Compound & Space group & System & Theory & Remark & Highest optical phonon frequency at Γ [cm⁻¹] \\
\hline
InAu$_{2}$Sb & R$\bar{3}$m & +2.4% uniaxial strain along [1-100], other dimensions held & DFT (r2SCAN) & without LO-TO splitting & 112 \\
Pb$_{6}$CdTe$_{7}$ & I4/mmm & - & PET-OMAD-S (machine-learned potential) & without LO-TO splitting & 125 \\
In$_{2}$AlGaP$_{2}$Sb$_{2}$ & Cm & -2.4% biaxial strain in the (010) plane & PET-MAD-S 1.6 (machine-learned potential) & without LO-TO splitting & 371 \\
Hf$_{4}$RhCu & P4/mmm & - & DFT-PBEsol & without LO-TO splitting & 173 \\
Zn6S3Se2Te & P3m1 & +1.5% biaxial strain in the (0001) plane, other dimensions held & DFT-PBEsol & without LO-TO splitting & 318 \\
HZO & Cmmm & at 3 GPa & DFT-PBEsol & without LO-TO splitting & 800 \\
YZn2Ge & P4/mmm & +2.4% biaxial strain in the (001) plane & DFT (LDA) & without LO-TO splitting & 221 \\
PtPdNi$_{2}$Si$_{2}$ & P4mm & - & hybrid DFT (HSE06) & without LO-TO splitting & 451 \\